DFT results

Crystal	Space group	Case	Theory	Result	observed
HfV2S4	Pmna	-	r²SCAN	magnetization M 0.00 μ_B/atom	-
Ag2SrGeS4	I-42m	-	r²SCAN+rVV10	mass density 4.74 g/cm3; energy relative to the most stable decomposition products -22 meV/atom; cohesive energy per atom 3.97 eV per atom	density = 4.688 g/cm³ (tetragonal, calculated from X-ray cell)
Cs2SiSe3	C2/m	-	HSE06	calculated energy gap 3.15 eV	-
Pb2BeF6	C2	-	GGA-PBE	formation energy per atom -2.64 eV per atom	-
Y12Ni2Cu2Zn3	Immm	-	r²SCAN+rVV10	atomic volume 24.7 A^3/atom	-
La2SeS2	Pnma	gap: G0W0, wavelength: 589, thickness: 500	r²SCAN with independent particles and G0W0's gap	variation of the optical absorption onset with polarisation 0.07 eV; absorption coefficient at 589 nm 0.37 per μm; theoretical maximum solar cell efficiency for a film 500 nm thick 14.0 %; ion-clamped dielectric constant within the independent-particle approximation (IPA) 6.81	-
BaCaSiO4	P3m1	-	r²SCAN	calculated smallest direct gap 5.20 eV	-
SrPtGe3	I4mm	-	GGA-PBE	formation energy per atom -0.63 eV per atom	-